Calculated properties

[SOGGA] Al2Te3 (space group Imm2): cell volume per atom = 31 Å³/atom